DFT results

dissociation of Al(CH3CH(CH2)CH3)2(acac)* into Al(CH3CH(CH2)CH3)(acac)* and CH3CH(CH2)CH3* on Al/Sc-terminated Al3Sc(111), acac: acetylacetonate
functional: rev-vdW-DF2
remark: this method missed its lab check
activation barrier from the adsorbed reactant: 1.14 eV
energy of the transition state relative to the gas-phase reactant: -0.48 eV

H loss from Si2H6* to give SiH3SiH2* and H* on the Si-terminated (112) facet of tetragonal-phase MoSi2 already carrying 7.3 O adatoms per nm², surface cell area 1.24 nm²
functional: rev-vdW-DF2
remark: this method missed its lab check on clean surfaces' barriers; the surface itself rearranges; the layer rearranges into a lower form than its reference; the layer has a lower arrangement that the search missed; counts from the reactant's rearranged layer; may include a further rebuilding of the surface; a lower path may have been missed
activation barrier from the adsorbed reactant: 0.41 eV
reverse activation barrier from the separately adsorbed products: 1.21 eV

elementary step SiICH2CHCH2* → SiCH2CHCH2* + I* on the Si-terminated (011) surface of MnP-type RhSi (axes b < a < c)
functional: RPBE//rev-vdW-DF2
activation barrier from the adsorbed reactant: 0.22 eV

the reaction HCOOH* → CHOH* + O* on Ni(111)
functional: r2SCAN+rVV10//rev-vdW-DF2
remark: the same calculation in rev-vdW-DF2 missed its lab check
activation barrier from the adsorbed reactant: 1.02 eV
energy of the transition state relative to the gas-phase reactant: 0.18 eV